Simulation summary

formula  space group  system  method  remark  result
trigonal Y2NBrF  P-3m1  -  rev-vdW-DF2  -  magnetic moment 0.00 μ_B/atom
delafossite RhAgO2  R-3m  -  PBEsol  -  V/N 12.5 Å3/atom
tetragonal FeSc2  I4/m  no spin  r2SCAN  -  V/N 18.9 Å3/atom
ScReC2  P63/mmc  -  r2SCAN  -  majority-minus-minority spin polarisation of the current 0.00 %; lowest intraband plasma frequency over all polarization directions 0.28 eV; largest principal plasma frequency 2.38 eV; resistivity–mean free path product 75.1 10⁻¹⁶ Ω m²; resistivity times electron mean free path along the axis where the product is smallest 50.4 10⁻¹⁶ Ω m²; square root of the Fermi-surface average of v_F² 5.33 10⁵ m/s
rhombohedral Sc4Y3CaTe8  R-3m  -  r2SCAN  -  magnetic moment 0.00 μ_B/atom
monoclinic Nb19Ge5  P2/m  -  r2SCAN  -  modulus of elasticity in shear 75 GPa; modulus of elasticity 198 GPa
RuNbN  P4/nmm  -  r2SCAN  the magnetic order is undecided  magnetic moment 0.02 μ_B/atom
ZrB12  Fm-3m  -  r2SCAN  -  magnetic moment 0.00 μ_B/atom